We ran RPBE ΔSCF on r2SCAN+rVV10 geometries on a surface Co atom (bonded to 9 Co, and to Si of the adsorbate; 0.1 Å below the adsorbate-free surface's top heavy atom) beside reacted Si2Cl6 (split into Cl3Si2 (on Co) and 3 × Cl (on Co)) on adsorbate-free Co (0001) facet (coverage = 1.19/nm2) (remark: its lab check passed, but had no case like this; other products may be lower; about the mean of a spin-split line) and found that its core-level Co 2p3/2 binding-energy shift (relative to the substrate's own line) is -0.05 eV.